{"formula": "tetragonal Co2GdSi2", "sg": "P4/mmm, tetragonal", "case": "on the lattice of GdIr2Si2", "xc": "mBEEF", "net magnetization [μB per atom]": 0.16}
{"formula": "tetragonal Cu5Co4", "sg": "I4/mmm, tetragonal", "xc": "MACE-MPA-0 (machine-learned potential)", "lowest optical-branch frequency at the BZ center (negative for an imaginary mode) [1/cm]": 128.8}
{"formula": "monoclinic AlCsSe3", "sg": "Cc, monoclinic", "xc": "PBEsol+SOC", "computed direct gap E_g,dir [eV]": 1.814}
{"formula": "hexagonal CdMg3O4", "sg": "P-6m2, hexagonal", "xc": "AM05", "conduction-band effective mass [mₑ]": 0.28}
{"formula": "rhombohedral KCsS", "sg": "R-3m, rhombohedral", "xc": "PET-OMAD-S (machine-learned potential)", "E_f [eV/atom]": -1.07}
{"formula": "orthorhombic AuKNaP", "sg": "Ama2, orthorhombic", "xc": "DD-r²SCANH+SOC", "computed direct gap E_g,dir [eV]": 1.673}
{"formula": "tetragonal WFr2OCl5", "sg": "I4mm, tetragonal", "case": "+1% biaxial strain in the (001) plane", "xc": "PET-MAD-S 1.6 (machine-learned potential)", "strain energy E_s [meV per atom]": 0.188, "average in-plane normal stress (+ tensile, − compressive) [GPa]": 0.098}
{"formula": "Y2Si3N6", "sg": "C2/m", "xc": "GGA-PBEsol", "E_f [eV/atom]": -1.18}
{"formula": "tetragonal Ag2NaLiI4", "sg": "I-42m, tetragonal", "xc": "DD-RSH-CAM", "computed VBM–CBM gap [eV]": 4.79}
{"formula": "orthorhombic MgCaSrPSb", "sg": "Cmc21, orthorhombic", "xc": "PET-OMAD-S (machine-learned potential)", "mean atomic volume [Å³ per atom]": 27.8}
{"formula": "SnSi3CGe3", "sg": "Pm", "xc": "HSE06 hybrid DFT", "mean atomic volume [Å³ per atom]": 20.1}
{"formula": "triclinic BaCl4", "sg": "P-1, triclinic", "xc": "HLE16", "remark": "doubtful", "reciprocal of the direction-averaged inverse hole effective mass [mₑ]": 1.940}
{"formula": "tetragonal SnTiO4", "sg": "I41/amd, tetragonal", "case": "on the lattice of HfSnO4", "xc": "HSE06 hybrid DFT", "computed direct gap E_g,dir [eV]": 3.855}
{"formula": "monoclinic Gd2Si2O7", "sg": "C2/m, monoclinic", "xc": "HSE06 hybrid DFT", "remark": "without LO-TO splitting", "highest-frequency Γ mode without LO–TO splitting [1/cm]": 1071}
{"formula": "SrFeCoP2", "sg": "I-4m2", "xc": "GGA-PBEsol", "mean atomic volume [Å³ per atom]": 15.8}
{"formula": "BaZnAsH", "sg": "P4/nmm", "xc": "PET-MAD-S 1.6 (machine-learned potential)", "VRH shear modulus G [GPa]": 30.16, "VRH-averaged elastic modulus E [GPa]": 72.85, "single-crystal elastic constant C11 [GPa]": 100.1, "single-crystal elastic constant C12 [GPa]": 12.20, "single-crystal elastic constant C13 [GPa]": 26.48, "single-crystal elastic constant C33 [GPa]": 52.96}
{"formula": "YInAl2N4", "sg": "I-4", "xc": "MS1", "conduction-band effective mass [mₑ]": 0.25}
{"formula": "monoclinic SnCaSr2TeSe3", "sg": "Pm, monoclinic", "xc": "r2SCAN meta-GGA", "E_f [eV/atom]": -1.75}
{"formula": "orthorhombic Ge3SnS2Se2", "sg": "Cmmm, orthorhombic", "xc": "PET-MAD-S 1.6 (machine-learned potential)", "mean atomic volume [Å³ per atom]": 22.5}
{"formula": "orthorhombic GaRuMg", "sg": "Pmmm, orthorhombic", "case": "+2.4% biaxial strain in the (100) plane, other dimensions held", "xc": "LDA (VWN)", "DOS within ~0.2 eV of E_F [states/eV per atom]": 0.659, "average band velocity magnitude at E_F [10⁵ m/s]": 4.171}
{"formula": "monoclinic ZnCd3Se3Te", "sg": "Pm, monoclinic", "xc": "DFT-LDA", "reciprocal of the direction-averaged inverse hole effective mass [mₑ]": 0.124}
{"formula": "tetragonal SnPd3", "sg": "I4/mmm, tetragonal", "case": "on the lattice of Ni3Sn", "xc": "HSE06 hybrid DFT", "computed VBM–CBM gap [eV]": 0.00}
{"formula": "tetragonal AlTiN2", "sg": "P4/mmm, tetragonal", "xc": "r2SCAN meta-GGA", "speed of sound (longitudinal, polycrystalline) [km/s]": 10.70, "aggregate shear-wave velocity V_S [km/s]": 6.458, "Debye temperature Θ_D from the average sound velocity [K]": 1021}
{"formula": "Al4AsP3", "sg": "Amm2", "xc": "PBEsol on HSE06 bands+SOC", "directionally averaged electron mobility at 300 K [cm²/(V s)]": 647.9, "Tr(μ_h)/3 at T = 300 K [cm²/(V s)]": 165.4}
{"formula": "tetragonal La2Sr3O5Te", "sg": "P4/mmm, tetragonal", "xc": "SevenNet-l3i5 (machine-learned potential)", "remark": "doubtful: it relaxed to a cell whose proportions differ from the given one's by over 8%", "mean atomic volume [Å³ per atom]": 22.7}
{"formula": "rhombohedral Cd3Mg2S3Te2", "sg": "R3m, rhombohedral", "case": "-0.8% uniaxial strain along [11-20]", "xc": "r2SCAN meta-GGA", "remark": "without LO-TO splitting", "highest-frequency Γ mode without LO–TO splitting [1/cm]": 368}
{"formula": "tetragonal SiO2", "sg": "I41/amd, tetragonal", "case": "on the lattice of GeO2", "xc": "HSE06+BSE", "E_B of the lowest-lying direct exciton [eV]": 0.522, "BSE refractive index at 589 nm": 1.841, "observed": "unstrained SiO2 (quartz, P3121): refractive index 1.542 (single crystal, at 589.3 nm, birefringent); unstrained SiO2 (α-quartz, P3121): exciton binding energy 0.6 eV (single crystal, approximate, absorption edge minus first exciton peak)"}
{"formula": "tetragonal Bi2Zr2Sc4ON", "sg": "I4/mmm, tetragonal", "xc": "rMS-RPBEl", "E_f [eV/atom]": -1.02}
{"formula": "rhombohedral InSc6N7", "sg": "R-3, rhombohedral", "xc": "r2SCAN meta-GGA", "E_f [eV/atom]": -1.86}
{"formula": "tetragonal GaRhSr", "sg": "P4/nmm, tetragonal", "case": "+0.75% biaxial strain in the (001) plane", "xc": "r2SCAN meta-GGA", "a [angstrom]": 4.431, "c-axis lattice parameter [angstrom]": 7.357, "mass per unit volume [g/cc]": 5.983, "average nearest-neighbor distance [angstrom]": 2.731, "smallest first-neighbour distance of gallium [angstrom]": 2.519, "maximum first-shell Ga–neighbour separation r_max [angstrom]": 2.519}
{"formula": "fcc Au", "case": "-1.5% uniaxial strain along [001]", "xc": "HSE06 hybrid DFT", "DOS within ~0.2 eV of E_F [states/eV per atom]": 0.234, "average band velocity magnitude at E_F [10⁵ m/s]": 16.35, "strain energy E_s [meV per atom]": 0.684, "uniaxial stress σ (positive in tension) [GPa]": -0.595}
{"formula": "In2Te2BrI", "sg": "Cm", "xc": "r2SCAN meta-GGA", "conduction-band effective mass [mₑ]": 0.41}